First-principles data

With r²SCAN, we obtain for the 18 Zn atoms in non-crystalline In–Ga–Zn oxide with [In]:[Ga]:[Zn] = 2:1:1 (non-defective cell, melt-quench realization 4) (remark: such values missed their lab check; a learned potential made the glass) a mean absolute ⁶⁷Zn quadrupolar coupling constant C_Q over all sites of 20.6 MHz, a mean zinc-67 quadrupolar coupling magnitude C_Q for the 12 atoms with 4 oxygen nearest neighbours of 21.4 MHz and a mean zinc-67 quadrupolar coupling magnitude C_Q for the 6 atoms with 5 oxygen nearest neighbours of 19.1 MHz.
Calculations on the 24 Zn atoms in amorphous InGaZnO4 of low density (5.53 g/cm³) (defect-free, quenched sample 6) with r²SCAN with semicore states (remark: such values missed their lab check; a learned potential made the glass) yield a mean absolute ⁶⁷Zn quadrupolar coupling constant C_Q over all sites of 23.5 MHz, a mean zinc-67 quadrupolar coupling magnitude C_Q for the 20 atoms with 4 oxygen nearest neighbours of 24.7 MHz and a mean zinc-67 quadrupolar coupling magnitude C_Q for the 4 atoms with 5 oxygen nearest neighbours of 17.6 MHz.
Calculations on the 54 Zn atoms in amorphous In-Zn oxide (In:Zn = 1:3) (defect-free, quenched sample 3) with LAK on r²SCAN geometries (remark: such values missed their lab check; a learned potential made the glass) yield a mean absolute ⁶⁷Zn quadrupolar coupling constant C_Q over all sites of 21.5 MHz, a mean zinc-67 quadrupolar coupling magnitude C_Q for the 41 atoms with 4 oxygen nearest neighbours of 21.7 MHz and a mean zinc-67 quadrupolar coupling magnitude C_Q for the 11 atoms with 5 oxygen nearest neighbours of 15.9 MHz.
With LAK on r²SCAN geometries, we obtain for the 14 Zn atoms in non-crystalline In–Ga–Zn oxide with [In]:[Ga]:[Zn] = 3:1:1 (non-defective cell, melt-quench realization 3) (remark: such values missed their lab check; a learned potential made the glass) a mean absolute ⁶⁷Zn quadrupolar coupling constant C_Q over all sites of 25.7 MHz and a mean zinc-67 quadrupolar coupling magnitude C_Q for the 12 atoms with 4 oxygen nearest neighbours of 25.4 MHz.
Calculations on the 36 Zn atoms in non-crystalline In–Ga–Zn oxide with [In]:[Ga]:[Zn] = 2:1:3 (non-defective cell, melt-quench realization 2) with r²SCAN with semicore states (remark: such values missed their lab check; a learned potential made the glass) yield a mean absolute ⁶⁷Zn quadrupolar coupling constant C_Q over all sites of 20.2 MHz, a mean zinc-67 quadrupolar coupling magnitude C_Q for the 26 atoms with 4 oxygen nearest neighbours of 20.3 MHz and a mean zinc-67 quadrupolar coupling magnitude C_Q for the 9 atoms with 5 oxygen nearest neighbours of 19.9 MHz.
With r²SCAN, we obtain for the 24 Zn atoms in non-crystalline In–Ga–Zn oxide with [In]:[Ga]:[Zn] = 5:1:3 (non-defective cell, melt-quench realization 4) (remark: such values missed their lab check; a learned potential made the glass) a mean absolute ⁶⁷Zn quadrupolar coupling constant C_Q over all sites of 21.9 MHz, a mean zinc-67 quadrupolar coupling magnitude C_Q for the 21 atoms with 4 oxygen nearest neighbours of 21.8 MHz and a mean zinc-67 quadrupolar coupling magnitude C_Q for the 3 atoms with 5 oxygen nearest neighbours of 23.0 MHz.
With HSE06 on r²SCAN geometries, we obtain for the 24 Zn atoms in amorphous In-Ga-Zn oxide (In:Ga:Zn = 3:1:2) (defect-free, quenched sample 4) (remark: such values missed their lab check; a learned potential made the glass) a mean absolute ⁶⁷Zn quadrupolar coupling constant C_Q over all sites of 21.3 MHz, a mean zinc-67 quadrupolar coupling magnitude C_Q for the 18 atoms with 4 oxygen nearest neighbours of 21.7 MHz and a mean zinc-67 quadrupolar coupling magnitude C_Q for the 6 atoms with 5 oxygen nearest neighbours of 20.2 MHz.
Calculations on the 14 Zn atoms in non-crystalline In–Ga–Zn oxide with [In]:[Ga]:[Zn] = 2:2:1 (non-defective cell, melt-quench realization 6) with LAK on r²SCAN geometries (remark: such values missed their lab check; a learned potential made the glass) yield a mean absolute ⁶⁷Zn quadrupolar coupling constant C_Q over all sites of 20.7 MHz, a mean zinc-67 quadrupolar coupling magnitude C_Q for the 8 atoms with 4 oxygen nearest neighbours of 20.2 MHz and a mean zinc-67 quadrupolar coupling magnitude C_Q for the 5 atoms with 5 oxygen nearest neighbours of 22.4 MHz.
Calculations on the 48 Zn atoms in a-Ga-Zn-O (cation ratio Ga:Zn = 1:2) (non-defective cell, melt-quench realization 2) with LAK on r²SCAN geometries (remark: such values missed their lab check; a learned potential made the glass) yield a mean absolute ⁶⁷Zn quadrupolar coupling constant C_Q over all sites of 22.3 MHz, a mean zinc-67 quadrupolar coupling magnitude C_Q for the 43 atoms with 4 oxygen nearest neighbours of 22.3 MHz and a mean zinc-67 quadrupolar coupling magnitude C_Q for the 5 atoms with 5 oxygen nearest neighbours of 22.1 MHz.
With LAK on r²SCAN geometries, we obtain for the 24 Zn atoms in amorphous In-Ga-Zn oxide (In:Ga:Zn = 4:2:3) (defect-free, quenched sample 2) (remark: such values missed their lab check; a learned potential made the glass) a mean absolute ⁶⁷Zn quadrupolar coupling constant C_Q over all sites of 20.1 MHz, a mean zinc-67 quadrupolar coupling magnitude C_Q for the 18 atoms with 4 oxygen nearest neighbours of 22.5 MHz and a mean zinc-67 quadrupolar coupling magnitude C_Q for the 6 atoms with 5 oxygen nearest neighbours of 13.1 MHz.
With r²SCAN, we obtain for the 6 Zn atoms in non-crystalline In–Ga–Zn oxide with [In]:[Ga]:[Zn] = 10:1:1 (non-defective cell, melt-quench realization 4) (remark: such values missed their lab check; a learned potential made the glass) a mean absolute ⁶⁷Zn quadrupolar coupling constant C_Q over all sites of 19.6 MHz and a mean zinc-67 quadrupolar coupling magnitude C_Q for the 4 atoms with 4 oxygen nearest neighbours of 19.6 MHz.
Calculations on the 36 Zn atoms in a-Ga-Zn-O (cation ratio Ga:Zn = 1:1) (non-defective cell, melt-quench realization 2) with LAK on r²SCAN geometries (remark: such values missed their lab check; a learned potential made the glass) yield a mean absolute ⁶⁷Zn quadrupolar coupling constant C_Q over all sites of 22.8 MHz, a mean zinc-67 quadrupolar coupling magnitude C_Q for the 30 atoms with 4 oxygen nearest neighbours of 22.3 MHz and a mean zinc-67 quadrupolar coupling magnitude C_Q for the 5 atoms with 5 oxygen nearest neighbours of 21.5 MHz.
Calculations on the 48 Zn atoms in amorphous In-Zn oxide (In:Zn = 1:2) (defect-free, quenched sample 2) with HSE06 on r²SCAN geometries (remark: such values missed their lab check; a learned potential made the glass) yield a mean absolute ⁶⁷Zn quadrupolar coupling constant C_Q over all sites of 22.6 MHz, a mean zinc-67 quadrupolar coupling magnitude C_Q for the 39 atoms with 4 oxygen nearest neighbours of 22.8 MHz and a mean zinc-67 quadrupolar coupling magnitude C_Q for the 7 atoms with 5 oxygen nearest neighbours of 13.7 MHz.
With r²SCAN with semicore states, we obtain for the 24 Zn atoms in amorphous In-Ga-Zn oxide (In:Ga:Zn = 1:3:2) (defect-free, quenched sample 5) (remark: such values missed their lab check; a learned potential made the glass) a mean absolute ⁶⁷Zn quadrupolar coupling constant C_Q over all sites of 22.3 MHz, a mean zinc-67 quadrupolar coupling magnitude C_Q for the 21 atoms with 4 oxygen nearest neighbours of 22.7 MHz and a mean zinc-67 quadrupolar coupling magnitude C_Q for the 3 atoms with 5 oxygen nearest neighbours of 20.1 MHz.
With HSE06 on r²SCAN geometries, we obtain for the 36 Zn atoms in a-In-Zn-O (cation ratio In:Zn = 1:1) (non-defective cell, melt-quench realization 1) (remark: such values missed their lab check; a learned potential made the glass) a mean absolute ⁶⁷Zn quadrupolar coupling constant C_Q over all sites of 23.2 MHz, a mean zinc-67 quadrupolar coupling magnitude C_Q for the 33 atoms with 4 oxygen nearest neighbours of 23.2 MHz and a mean zinc-67 quadrupolar coupling magnitude C_Q for the 3 atoms with 5 oxygen nearest neighbours of 23.3 MHz.
Calculations on the 48 Zn atoms in non-crystalline In–Ga–Zn oxide with [In]:[Ga]:[Zn] = 1:1:4 (non-defective cell, melt-quench realization 2) with HSE06 on r²SCAN geometries (remark: such values missed their lab check; a learned potential made the glass) yield a mean absolute ⁶⁷Zn quadrupolar coupling constant C_Q over all sites of 21.1 MHz, a mean zinc-67 quadrupolar coupling magnitude C_Q for the 42 atoms with 4 oxygen nearest neighbours of 21.8 MHz and a mean zinc-67 quadrupolar coupling magnitude C_Q for the 6 atoms with 5 oxygen nearest neighbours of 16.3 MHz.
Calculations on the 18 Zn atoms in non-crystalline In–Ga–Zn oxide with [In]:[Ga]:[Zn] = 1:2:1 (non-defective cell, melt-quench realization 4) with r²SCAN (remark: such values missed their lab check; a learned potential made the glass) yield a mean absolute ⁶⁷Zn quadrupolar coupling constant C_Q over all sites of 24.2 MHz and a mean zinc-67 quadrupolar coupling magnitude C_Q for the 17 atoms with 4 oxygen nearest neighbours of 24.4 MHz.
With r²SCAN with semicore states, we obtain for the 12 Zn atoms in amorphous In-Ga-Zn oxide (In:Ga:Zn = 2:3:1) (defect-free, quenched sample 1) (remark: such values missed their lab check; a learned potential made the glass) a mean absolute ⁶⁷Zn quadrupolar coupling constant C_Q over all sites of 22.4 MHz, a mean zinc-67 quadrupolar coupling magnitude C_Q for the 5 atoms with 4 oxygen nearest neighbours of 26.4 MHz and a mean zinc-67 quadrupolar coupling magnitude C_Q for the 6 atoms with 5 oxygen nearest neighbours of 19.1 MHz.
With LAK on r²SCAN geometries, we obtain for the 12 Zn atoms in non-crystalline In–Ga–Zn oxide with [In]:[Ga]:[Zn] = 4:1:1 (non-defective cell, melt-quench realization 3) (remark: such values missed their lab check; a learned potential made the glass) a mean absolute ⁶⁷Zn quadrupolar coupling constant C_Q over all sites of 22.1 MHz, a mean zinc-67 quadrupolar coupling magnitude C_Q for the 9 atoms with 4 oxygen nearest neighbours of 21.0 MHz and a mean zinc-67 quadrupolar coupling magnitude C_Q for the 3 atoms with 5 oxygen nearest neighbours of 25.4 MHz.
With r²SCAN with semicore states, we obtain for the 12 Zn atoms in amorphous In-Zn oxide (In:Zn = 5:1) (defect-free, quenched sample 2) (remark: such values missed their lab check; a learned potential made the glass) a mean absolute ⁶⁷Zn quadrupolar coupling constant C_Q over all sites of 20.0 MHz, a mean zinc-67 quadrupolar coupling magnitude C_Q for the 8 atoms with 4 oxygen nearest neighbours of 20.4 MHz and a mean zinc-67 quadrupolar coupling magnitude C_Q for the 4 atoms with 5 oxygen nearest neighbours of 19.1 MHz.
Calculations on the 42 Zn atoms in non-crystalline In–Ga–Zn oxide with [In]:[Ga]:[Zn] = 1:3:6 (non-defective cell, melt-quench realization 2) with HSE06 on r²SCAN geometries (remark: such values missed their lab check; a learned potential made the glass) yield a mean absolute ⁶⁷Zn quadrupolar coupling constant C_Q over all sites of 22.2 MHz, a mean zinc-67 quadrupolar coupling magnitude C_Q for the 28 atoms with 4 oxygen nearest neighbours of 22.8 MHz and a mean zinc-67 quadrupolar coupling magnitude C_Q for the 12 atoms with 5 oxygen nearest neighbours of 15.8 MHz.
With LAK on r²SCAN geometries, we obtain for the 24 Zn atoms in a-In-Zn-O (cation ratio In:Zn = 2:1) (non-defective cell, melt-quench realization 1) (remark: such values missed their lab check; a learned potential made the glass) a mean absolute ⁶⁷Zn quadrupolar coupling constant C_Q over all sites of 20.6 MHz, a mean zinc-67 quadrupolar coupling magnitude C_Q for the 18 atoms with 4 oxygen nearest neighbours of 21.9 MHz and a mean zinc-67 quadrupolar coupling magnitude C_Q for the 6 atoms with 5 oxygen nearest neighbours of 16.6 MHz.
Calculations on the 36 Zn atoms in non-crystalline In–Ga–Zn oxide with [In]:[Ga]:[Zn] = 5:1:6 (non-defective cell, melt-quench realization 3) with r²SCAN with semicore states (remark: such values missed their lab check; a learned potential made the glass) yield a mean absolute ⁶⁷Zn quadrupolar coupling constant C_Q over all sites of 21.3 MHz, a mean zinc-67 quadrupolar coupling magnitude C_Q for the 29 atoms with 4 oxygen nearest neighbours of 21.0 MHz and a mean zinc-67 quadrupolar coupling magnitude C_Q for the 7 atoms with 5 oxygen nearest neighbours of 22.4 MHz.
With HSE06 on r²SCAN geometries, we obtain for the 24 Zn atoms in a-Ga-Zn-O (cation ratio Ga:Zn = 2:1) (non-defective cell, melt-quench realization 2) (remark: such values missed their lab check; a learned potential made the glass) a mean absolute ⁶⁷Zn quadrupolar coupling constant C_Q over all sites of 25.7 MHz, a mean zinc-67 quadrupolar coupling magnitude C_Q for the 18 atoms with 4 oxygen nearest neighbours of 24.9 MHz and a mean zinc-67 quadrupolar coupling magnitude C_Q for the 5 atoms with 5 oxygen nearest neighbours of 21.3 MHz.